Crystal & Space group & Method & Lattice constant a [Å] & b-axis length [Å] & c [Å] & Density [g/cm³] & Mean nearest-neighbor separation [Å] & Closest atom–atom distance [Å] \\
\hline
Ge2 Ti1 Zr1 & Amm2 & DFT (PBE) & 7.550 & 3.866 & 4.902 & 6.600 & 2.670 & 2.634 \\